Calculated properties

ClI<sub>2</sub>Na<sub>3</sub> (11-20) surface in P-3m1, 4.4 Å thick film
functional: PET-MAD-S 1.6 (machine-learned potential)
surface energy σ: 0.21 J/m^2